Compound, Symmetry, System, Functional, Remark, Substitution energy [eV]
stannite Cu2CdSnSe4, I-42m, "P substituting for Se, 1 in 16", optPBE-vdW, doubtful: it includes the strain energy of another functional's geometry, 0.87
SrGa4O7, C2/c, "Ca substituting for Ga (site 2 of 2), 1 in 8", MS1, doubtful: it includes the strain energy of another functional's geometry, 0.85
Al₁₃Ba₇, P-3m1, "substitutional K impurity at the Ba site (K_{Ba}) (site 2 of 4), 1/14 substitution", HSE06, doubtful: this method may have relaxed the cell to another structure than the given one, 1.17
B2 VRu, Pm-3m, "Sn substituting for V, 1 in 16", SG4, -, 0.08
InScYN₃, C2, "substitutional Cd impurity at the In site (Cd_{In}) (site 1 of 2), 1/6 substitution", HSE06, doubtful: it includes the strain energy of another functional's geometry, 2.10
orthorhombic ruthenium diboride, -, "substitutional Li impurity at the Ru site (Li_{Ru}), 1/8 substitution", r²SCAN-L, -, 1.90
Zr2TiGeO8, I-4, "Al substituting for Ge, 1 in 4", r²SCAN+rVV10, -, -1.00
ZnRbP, P-6m2, "substitutional Ge impurity at the P site (Ge_{P}), 1/12 substitution", PBEsol, doubtful, 1.58